Compound & Space group & Case & Functional & Result \\
\hline
Rh4CuAl3 & Pmmm & at 4.5 GPa & revTPSS & mean density of states in a window of roughly ±0.2 eV centred on EF 0.413 states/eV per atom \\
NbAu5 & Cmmm & (001) biaxial strain, ε = -1% & LDA & mean density of states in a window of roughly ±0.2 eV centred on EF 0.915 states/eV per atom \\
LaAg4In & Cmmm & - & r2SCAN & mean density of states in a window of roughly ±0.2 eV centred on EF 0.448 states/eV per atom \\
VTe2 (vanadium ditelluride) & R3m & 1 GPa & optPBE-vdW & mean density of states in a window of roughly ±0.2 eV centred on EF 0.411 states/eV per atom; average band velocity magnitude at EF 2.116 10⁵ m/s; degree of spin polarisation around EF -52.52 %; maximum site-projected spin moment 0.949 μB \\
K2HfTaO6 & P4/mmm & - & LDA & mean density of states in a window of roughly ±0.2 eV centred on EF 0.532 states/eV per atom \\
Ti3PbO & Pm-3m & - & optB88-vdW & mean density of states in a window of roughly ±0.2 eV centred on EF 1.137 states/eV per atom; degree of spin polarisation around EF -11.79 %; maximum site-projected spin moment 0.701 μB \\
Y3Se4 & R-3m & - & r2SCAN+rVV10 & mean density of states in a window of roughly ±0.2 eV centred on EF 0.254 states/eV per atom; VRH shear modulus G 20.17 GPa; Hill-averaged Young's modulus 51.42 GPa; stiffness matrix element C11 95.26 GPa; stiffness matrix element C12 26.13 GPa; stiffness matrix element C13 18.39 GPa \\
ThS (thorium monosulfide) & Fm-3m & - & r2SCAN & mean density of states in a window of roughly ±0.2 eV centred on EF 0.625 states/eV per atom \\
AsSe2 & R-3m & - & vdW-DF-cx & mean density of states in a window of roughly ±0.2 eV centred on EF 0.544 states/eV per atom \\
Nb2Mo5 & I4/mmm & uniaxial strain ∥ [110]: +0.8% & HSE06 & mean density of states in a window of roughly ±0.2 eV centred on EF 0.399 states/eV per atom \\
Ca2In & P-62m & using the Sr2In cell parameters & r2SCAN & mean density of states in a window of roughly ±0.2 eV centred on EF 0.673 states/eV per atom; VRH shear modulus G 9.68 GPa; Hill-averaged Young's modulus 22.93 GPa; stiffness matrix element C11 25.08 GPa; stiffness matrix element C12 6.21 GPa; stiffness matrix element C13 8.50 GPa \\
ordered CaIn0.8Al0.2 & P4/mmm & - & r2SCAN+SOC & mean density of states in a window of roughly ±0.2 eV centred on EF 0.419 states/eV per atom \\